{"formula": "Fe single atom on free-standing 1L h-BN with a 5-7-7-5 Stone-Wales defect", "case": "landing site when arriving from above, periodic 72-atom sheet", "xc": "r²SCAN+rVV10", "remark": "the atom heals the defect", "E_HOMO − E_vac (atom side) [eV]": -4.13, "bottom empty electronic level, measured from the vacuum level on the side where the atom sits [eV]": -2.98}
{"formula": "polar orthorhombic (Pca21) ZrO2 with Be on 9.38% of the cation sites and compensating vacancies on 4.69% of the O sites", "case": "fully relaxed Zr29Be3O61 supercell, one special quasi-random structure", "xc": "r²SCAN", "remark": "not checked against measurements; a more distorted form of the stress-free polar phase is lower", "a-axis lattice constant [Å]": 5.261, "cell length b [Å]": 5.080, "unit-cell parameter c [Å]": 5.097}
{"formula": "Sb in place of one Al atom in the top plane of the Al-terminated Al3Ti(110) surface", "xc": "r²SCAN+rVV10 on rescaled rev-vdW-DF2 geometries", "remark": "the same calculation in rev-vdW-DF2 missed its lab check on pure metals", "substitution energy of Sb for Al (Sb referenced to gas-phase SbH3 minus 3/2 H2, Al to solid Al) [eV]": -2.19, "segregation energy E_seg with respect to the same type of site at a depth of 5.4 Å (negative if this site is favoured) [eV]": -1.13}
{"formula": "a-InZnO (In:Zn = 1:3)", "case": "O atom (neighbours Zn at 1.96 Å (which has 4 O), Zn at 1.99 Å (4 O), Zn at 2.06 Å (5 O), In at 2.12 Å (5 O)), no defects, quench #2, broadening = 1 eV, energy calibrated to expt. ZnO peak", "xc": "r²SCAN with a full core hole", "remark": "not checked against measurements; a learned potential made the glass", "oxygen K-edge photoabsorption cross section at peak 1 of 2 [Mb]": 0.96, "O K-edge XAS intensity at the top of peak 2 of 2 (as a cross section) [Mb]": 0.71}
{"formula": "rutile SnO2", "sg": "P42/mnm", "case": "Al on Sn's site, charge 0, spin 1/2, about C2v symmetry, nucleus: Sn with 6 O at 2.06 to 2.11 Å, 4.8 Å from the atom with the most spin", "xc": "HSE", "∫(ρ↑ − ρ↓) dV over the atom's Voronoi cell [electrons]": 0.000}
{"formula": "diamond-structure Si (Fd-3m) in which As replaces 1.85% of the atoms (N_As = 9.2×10²⁰ cm⁻³)", "case": "periodic charge-neutral doping, pristine r2SCAN lattice constants, SOC not included", "xc": "LAK on r²SCAN geometries", "remark": "the same calculation in HSE06 missed its lab check", "calculated shift in band-gap energy when the undoped host is given as many electrons, balanced by a uniform positive background charge [eV]": -0.005, "electron optical effective mass (undoped host, same electron concentration, jellium background) [m₀]": 0.379, "unscreened Drude plasma energy with the dopants replaced by jellium at the same free-electron density [eV]": 1.83}
{"formula": "gas-phase reaction e + CF3CHFCHF2 → CHF2⁺ + CF3CHF + 2e", "case": "parent molecule: 1,1,1,2,3,3-hexafluoropropane", "xc": "B2GP-PLYP-D3(BJ)//ωB97X-D3(BJ)", "remark": "this method's mean absolute error is over its lab check's limit", "thermochemical onset at 0 K [eV]": 12.49}
{"formula": "gas-phase reaction Ga(OMe)3 + H2O → Ga(OH)(OMe)2 + MeOH", "xc": "CCSD(T)//PBE0-D3(BJ)", "remark": "not checked against measurements", "ΔH_rxn at 298 K [kJ/mol]": -1.4}